Calculations on Mn2Co3Ge [P-3m1] with PBEsol+DMFT yield a largest persistent d-electron local moment in the paramagnet of 3.339 μB and a highest instantaneous on-site magnetic moment of the d electrons of 3.534 μB.
With PBEsol+DMFT, we obtain for Sc2FeRu3C2P2 [Cm, monoclinic] a largest persistent d-electron local moment in the paramagnet of 0.185 μB, a highest instantaneous on-site magnetic moment of the d electrons of 1.712 μB and a m*/m_band of 1.154.